DFT results

r²SCAN run on hexagonal Mg6AgIn [#187] finished: mean atoms-in-molecules (AIM) charge on Mg = 1.26 e, mean atoms-in-molecules (AIM) charge on Ag = -3.95 e, mean atoms-in-molecules (AIM) charge on In = -3.60 e
r2SCAN+rVV10 run on orthorhombic BaCu2GeSe4 [#23] finished: mean atoms-in-molecules (AIM) charge on Ba = 1.49 e, mean atoms-in-molecules (AIM) charge on Cu = 0.33 e, mean atoms-in-molecules (AIM) charge on Ge = 1.02 e, mean atoms-in-molecules (AIM) charge on Se = -0.79 e